DFT results

HSE06 with spin-orbit coupling where it matters, at 300 K predicts that NaYZn2Te4 in P-3m1 has an n-type DOS effective mass m_d* at the HSE06 level of 1.08 m_0. Slack's formula on r2SCAN's elastic constants gives Sc2InS4 in C2/m a lattice thermal conductivity at 300 K from the Slack model of 6.1 W/(m K).